First-principles data

crystal	space group	system	functional	remark	result
fluorine ingress at the Co/Si-terminated (110) face of CoSi<sub>2</sub>	-	1.2 × 10¹⁴ F atoms/cm², from the preferred adsorption site to the preferred site up to 2.15 Å below the surface	r²SCAN+rVV10 + harmonic transition-state theory on rescaled rev-vdW-DF2 geometries and vibrations	not checked against measurements	decimal logarithm of the rate constant k in reciprocal seconds at 200 °C -36.4; decimal logarithm of the rate constant k in reciprocal seconds at 300 °C -27.9; decimal logarithm of the rate constant k in reciprocal seconds at 400 °C -22.0
pristine gold (111) substrate	-	surface Au atom (bonded to 9 Au, and to Cl of the adsorbate; level with the adsorbate-free surface's top heavy atom; one of 3 alike) beside the adsorbed product of the step MoO2Cl2 → MoO2Cl* + Cl*, surface coverage 0.86 nm⁻²	PBEsol ΔSCF on r²SCAN+rVV10 geometries	its lab check passed, but had no case like this; the real surface's full reconstruction is left out; the product may have lower forms	Au 4f7/2 core-level binding energy relative to E<sub>F</sub> (calibrated against one experimental peak) 83.56 eV; Au 4f7/2 binding energy shift relative to the substrate peak -0.38 eV
InGaZnO<sub>4</sub> in a low-density amorphous state at 5.53 g/cm³	-	O atom (neighbours Zn at 1.96 Å (which has 4 O), Zn at 1.98 Å (4 O), In at 2.06 Å (5 O)), no defects, quench #5, broadening = 1 eV, energy calibrated to expt. ZnO peak	r²SCAN with a full core hole	such values missed their lab check; a learned potential made the glass	O K-edge absorption onset at a cross section of 0.25 Mb 530.67 eV; O K-edge XAS centroid (528–548 eV) 538.36 eV; location of the 1st of 2 maxima in the O K-edge absorption cross-section 534.3 eV; O K-edge absorption peak energy (2nd of 2 peaks) 540.9 eV
the reaction (CH3)2NNH2* → N(CH3)2* + NH2* on Mo(110) precovered with 5.3 Br per nm²	-	1.12 nm² cell	rev-vdW-DF2	the layer rearranges into a higher form than its reference, and a lower one may exist	stretched N–N distance of the dissociating bond in the transition state 1.85 Å; absolute value of the transition-state imaginary frequency, frozen slab 502 cm^-1; Q<sub>ads</sub>^TS (Bader, net) -0.20 e; zero-point energy correction to the forward activation energy -0.08 eV
SiH<sub>4</sub> adsorbed on the Si-terminated (011) surface of MnP-type RhSi (axes b < a < c) with 15.2 Si per nm² adsorbed beforehand	-	1.58 nm² surface supercell	optB88-vdW//rev-vdW-DF2	the same calculation in rev-vdW-DF2 missed its lab check on clean surfaces	adsorption energy, with more negative values meaning stronger binding -0.35 eV
m-HfO<sub>2</sub>	-	tin–tungsten complex (Sn<sub>Hf</sub>–W<sub>Hf</sub>), charge 0, spin 1, about C1 symmetry, nucleus: O with 1 W at 2.13 Å and 3 Hf at 2.14 to 2.26 Å, 2.13 Å from the atom with the most spin	PBEsol on HSE06 geometries	-	¹⁷O isotropic hyperfine coupling constant 0.16 MHz; ¹⁷O dipolar hyperfine coupling T (A∥ = a<sub>iso</sub> + 2T) -2.74 MHz; nuclear quadrupole coupling constant of ¹⁷O -2.04 MHz; net spin within the atom's Voronoi cell 0.067 electrons
substitutional Pd on one Al site 4.0 Å below the Al-terminated Al<sub>3</sub>Ti(110) surface	-	-	BEEF-vdW on rescaled rev-vdW-DF2 geometries	the same calculation in rev-vdW-DF2 missed its lab check on pure metals	substitution energy E<sub>sub</sub> (Pd on the Al site, elemental solid reference states) 0.58 eV
β-Ga2O3	C2/m	Zn on Ga's site next to Zn on Ga's site, in its lowest form at each charge	DD-r²SCAN	the pair may not be bound; not checked against measurements	P<sub>min</sub> (q = -2, E<sub>F</sub> at VBM), lowest principal value of the elastic dipole tensor P<sub>ij</sub> (P > 0 for expansion) 6.7 eV; second-largest principal value of the elastic dipole tensor P<sub>ij</sub> at q = -2 with the Fermi level at the valence band edge (positive sign for expansion) 7.8 eV; largest eigenvalue of the defect force-dipole tensor at charge -2, with the Fermi level at the valence band edge (positive when the defect expands the lattice) 8.1 eV
non-crystalline In-Ga oxide of metal composition In:Ga = 1:2	-	O atom (neighbours Ga at 1.84 Å (which has 4 O), In at 2.03 Å (4 O), In at 2.23 Å (4 O); 3.54 Å from the defect) at an O vacancy (charge 0; the missing O was bonded to 1 In and 2 Ga; nearest metals In at 1.6 Å, Ga at 1.7 Å, Ga at 2.4 Å, Ga at 3.2 Å and Ga at 3.7 Å)	HSE06 on r²SCAN geometries	such values missed their lab check; a learned potential made the glass	¹⁷O quadrupole coupling constant (C_Q) 6.44 MHz; EFG tensor asymmetry 0.43
ordered In<sub>0.25</sub>Al<sub>0.75</sub>As	P-43m, cubic	phosphorus replacing aluminum, ordered phase of the alloy	G0W0@r²SCAN + r²SCAN relaxation energies	a charge may not be stable; not converged with the cell's size; not checked against measurements	charge-state transition level (−1/−2) referenced to the VBM 2.27 eV
gaseous IrI3	-	name: iridium triiodide	binary-encounter-Bethe (BEB) theory on G0W0 levels//ωB97X-D3(BJ)	not checked against measurements; a ground state's spin is unsure	total cross section for ionization by electron impact at 70 eV 23.3 Å²; total cross section for ionization by electron impact at 100 eV 21.5 Å²; total cross section for ionization by electron impact at 200 eV 16.0 Å²; total cross section for ionization by electron impact at 500 eV 8.93 Å²; total cross section for ionization by electron impact at 1000 eV 5.30 Å²
gas-phase dissociative electron attachment e⁻ + LaCl2(NEt2) → LaCl2 + NEt2⁻	-	-	B2GP-PLYP-D3(BJ)//ωB97X-D3(BJ)	not checked against measurements	thermochemical threshold at 0 K 3.10 eV
mono-Cl-terminated Si(100)-(2×1) (one Cl bonded to each dimer atom)	-	etch step (*Ge)2(*GeCl)SiCl + Cl(g) → (*Ge)(*GeCl)SiCl2 + *Ge• (Cl• breaking the Si-Ge back bond, from the Si side; Ge in place of three of the site's Si neighbours), surface unit cell of 1.18 nm²	rev-vdW-DF2//r²SCAN+rVV10	not checked against measurements; its electronic state is in doubt; without the halogen atom's spin-orbit coupling	reaction energy ΔE<sub>r</sub> from the isolated reactants to the product -1.64 eV
tetragonal SrTiO3	I4/mcm	vacancy of Ti, net spin 1 μB at charge -3 and 0 μB at charge -4	DD-r²SCAN	one charge is never the lowest (negative U); depends on the cell's size; the host itself traps this carrier about as well; may include a distortion of the host itself	charge-state transition level (−3/−4) referenced to the VBM 0.79 eV; charge-state transition level (−3/−4) under the CBM 2.96 eV
polar Pca2₁ Hf<sub>0.25</sub>Zr<sub>0.75</sub>O<sub>2</sub> containing Gd on 6.25% of cation sites together with compensating O-site vacancies on 1.56% of O sites	-	fully relaxed, single Zr<sub>23</sub>Hf<sub>7</sub>Gd<sub>2</sub>O<sub>63</sub> SQS	r2SCAN	not checked against measurements	one third of the trace of the optical dielectric tensor 4.89
the aqueous oxidation of the Si-P bond of SiH2(OH)-PH2 (a cluster model of phosphorus-doped silicon) by H2O2 with HCl	-	3 further explicit waters, etchant at 1 mol/L, its parts already together, multistep oxidation	ωB97M-V/SMD//B3LYP-D4	this method missed its lab check; the change with temperature is unreliable	activation free energy at 80 °C (largest rise from the reactants or any earlier minimum) 108.4 kJ/mol; per-bond log10 TST rate (rate in s⁻¹) for 1 M preassociated etchant at T = 80 °C -3.2
4H-SiC	P6<sub>3</sub>mc, hexagonal	carbon–sulfur complex (C<sub>Si</sub>–S<sub>C</sub>), most stable geometry for each charge state	DD-r²SCAN	not checked against measurements	P<sub>min</sub> (q = 0), lowest principal value of the elastic dipole tensor P<sub>ij</sub> (P > 0 for expansion) -3.8 eV; median of the three elastic dipole tensor eigenvalues for the defect with charge 0 (positive when the crystal tends to expand) -3.0 eV; maximum eigenvalue of the elastic dipole tensor P<sub>ij</sub> for q = 0 (positive = expansive) 14.3 eV
β-Si3N4(0001) with 6.0 NH2 and 6.0 NH per nm²	-	band of the twist of NH2 bonded to Hf and Si (mixed with the rock of NH2 bonded to Hf and Si; one mode per cell) at the reacting site before the step N-Hf(NH2)(NEtMe)2* + NH3 → N-Hf(NH2)2(NEtMe)* + HNEtMe (earlier: Hf(NEtMe)4 binds at N-H and loses NEtMe as HNEtMe, then NH3 replaces the grafted group's NEtMe with NH2, releasing HNEtMe), 1.5 nm² cell	r²SCAN+rVV10	not checked against measurements	integrated IR absorption intensity per cell, polarised along the surface normal 0.1 km/mol
V on Zr's site in amorphous ZrB2	-	mean over sites	PBEsol on r²SCAN geometries	not checked against measurements; a learned potential made the glass	formation energy of the substitutional atom, bulk V and Zr references 0.91 eV
amorphous SiO<sub>2</sub> with 4.1×10¹⁴ F atoms/cm²	-	ligand transfer F* + SiHCl(CH3)2 → H* + SiFCl(CH3)2, which hands H to a top Si atom (originally bonded to 3 O and 1 F), surface unit cell of 1.45 nm²	r²SCAN+rVV10	not checked against measurements; one patch of a glass that a learned potential made; the surface is metastable, as it has a lower form	ΔE<sub>ads</sub> before reaction (negative if bound) -0.50 eV; overall reaction energy, separated reactants to separated products -0.01 eV; energy of the adsorbed products relative to the separated reactants, before desorption -0.45 eV; E<sub>des</sub>(product) 0.43 eV
reaction 2 Ni(dmap)2(g) + SiH3CH3(g) → Ni2Si(s) + 2 Hdmap(g) + 2 CH3N(CH3)CH2C(CH3)O(g) + 3/2 H2(g) + CH3(g)	-	Hdmap: 1-dimethylamino-2-propanol, dmap: 1-dimethylamino-2-propoxide	optB88-vdW//rev-vdW-DF2	this method missed its lab check, putting depositions too far uphill	reaction energy (electronic) 1.12 eV; ΔG at 200 °C with each gas at 1 bar -2.43 eV; ΔG at 300 °C with each gas at 1 bar -3.10 eV; ΔG at 400 °C with each gas at 1 bar -3.76 eV
O-site C with added H close to the a-Al<sub>2</sub>O<sub>3</sub>/a-InGaZn<sub>4</sub>O<sub>7</sub> interface	-	distance from interface 1 into the amorphous Al<sub>2</sub>O<sub>3</sub>: 0.3 Å	r2SCAN	one site in one model; includes a wider rearrangement of the stack; its depth differs with its charge; the passivant doesn't stay bonded at the defect; a nearby site is lower; a lower state of another sort isn't counted; an unsure charge correction; not checked against measurements	DFT reaction energy of passivation against H<sub>2</sub> molecules, E<sub>F</sub> at mid-gap in amorphous InGaZn<sub>4</sub>O<sub>7</sub> (negative values exothermic) -1.13 eV
pristine platinum (111) substrate	-	surface Pt atom (bonded to H and 9 Pt, and to B of the adsorbate; 0.1 Å above the adsorbate-free surface's top heavy atom; one of 2 alike) beside reacted B2H6 (split into B2H3 (on Pt) and 3 × H (on Pt)), surface coverage 0.94 nm⁻²	r²SCAN ΔSCF on r²SCAN+rVV10 geometries	its lab check passed, but had no case like this; other products may be lower	Pt 4f7/2 core-level binding energy relative to E<sub>F</sub> (calibrated against one experimental peak) 71.59 eV; Pt 4f7/2 binding energy shift relative to the substrate peak 0.52 eV; initial-state term of ΔE<sub>B</sub>(Pt 4f7/2) relative to the substrate line 0.03 eV; Pt 4f7/2 final-state shift vs. the substrate line 0.49 eV
hafnon (HfSiO<sub>4</sub>)	-	fluorine–lanthanum complex (F<sub>O</sub>–La<sub>Hf</sub>), charge -1, spin 1/2, about Cs symmetry, nucleus: Si with 4 O at 1.64 to 1.68 Å, 2.87 Å from the atom with the most spin	PBEsol on HSE06 geometries	this charge is never the stable one	net spin within the atom's Voronoi cell 0.117 electrons
diamond(111), with one H on each top C atom, after adsorbing 9.1 O per nm²	-	reaction H2O(g) → O(surface) + H2(g), surface unit cell of 0.88 nm²	r²SCAN+rVV10	this method missed its lab check on metals	cumulative average reaction energy up to this coverage, starting from zero 0.64 eV
reaction Ir(EtCp)(cod)* → Ir(cyclo[C(CHCH3)CHCHCHCH])(cod)* + H* on Ir(111) precovered with 5.6 CO per nm²	-	1.61 nm² cell, cod: 1,5-cyclooctadiene	optB88-vdW//rev-vdW-DF2	the same calculation in rev-vdW-DF2 missed its lab check on clean surfaces' barriers; the barrier may be too high, as the path starts above the reactants' lowest state; only an estimate, as no saddle converged	barrier height from the adsorbed reactant to the transition state 1.15 eV; change in transition-state energy from the clean surface, with both energies relative to the gas 0.27 eV
fluorinated rutile TiO<sub>2</sub>(110) (5.2 terminal F/nm², 5.2 bridging F/nm²)	-	etch step *TiF + HF(g) → *TiF-F + H (on 1 O) (HF splitting its H-F bond), surface unit cell of 1.15 nm²	r²SCAN+rVV10	not checked against measurements; sensitive to the slab's thickness; the surface is metastable, as it has a lower form	activation barrier relative to the adsorbed state 1.16 eV; apparent activation barrier relative to the separated reactants 0.86 eV; reverse activation barrier, E<sub>a</sub>,rev 0.23 eV; overall barrier (largest rise from any state to a later one) 1.16 eV
an antiparallel bilayer of GaSe-type AlSe in AbbA CbbC stacking	-	sites lettered from the bottom, anions in capitals	r²SCAN+rVV10	not checked against measurements	highest valence-band energy minus the top-side vacuum energy, at 0.21 of the way from the Γ point to the K point -5.813 eV; layer-resolved VBM weight (layer 1, numbered bottom to top) 50 %; layer-resolved VBM weight (layer 2, numbered bottom to top) 50 %; conduction band edge at a fraction 0.92 of the Γ→M path, referenced to the vacuum level above the slab -3.832 eV; layer 1 contribution to the CBM (layers counted from the bottom) 50 %; layer 2 contribution to the CBM (layers counted from the bottom) 50 %
bare GaAs(110)	-	surface As atom (bonded to 3 Ga and As; 0.2 Å below the adsorbate-free surface's top heavy atom) beside reacted N2O (split into N2 (with no bond to the surface) and O (on Ga)), coverage 0.74 per nm²	PBEsol ΔSCF on r²SCAN+rVV10 geometries	its lab check passed, but had no case like this; its calibration, in a metal, may not carry over; other products may be lower	binding energy E<sub>b</sub> of the arsenic 3d5/2 level with respect to the vacuum level of the surface without adsorbates (calibrated to one measured line) 46.22 eV
wurtzite GaN	P6<sub>3</sub>mc, hexagonal	chromium replacing gallium, neutral charge state, spin magnetic moment 3 μ<sub>B</sub>	HSE06	from a small supercell, whose images affect the defect strongly; the force constants are rough	on-site force constant of Cr along the softest direction 16.2 eV/Å²; middle eigenvalue of the on-site force-constant matrix of Cr 17.2 eV/Å²; largest eigenvalue of the on-site force-constant matrix of Cr 20.9 eV/Å²
reaction Sc(acac)3* → Sc(acac)2* + acac* on Al/Sc-terminated Al3Sc(111) precovered with 3.4 C2H5 per nm²	-	2.03 nm² cell, acac: acetylacetonate	r²SCAN+rVV10//rev-vdW-DF2	the same calculation in rev-vdW-DF2 missed its lab check on clean surfaces' barriers; DFT didn't follow the whole path	E<sub>a</sub>,app (from the gas-phase reactant) -0.61 eV; change in transition-state energy from the clean surface, with both energies relative to the gas 1.77 eV
rutile SnO<sub>2</sub>	-	technetium replacing tin, charge +2, spin 1/2, about D2h symmetry	PBEsol on HSE06 geometries	-	sum of O atomic spin populations 0.21 electrons; sum of Sn atomic spin populations 0.07 electrons; sum of Tc atomic spin populations 0.72 electrons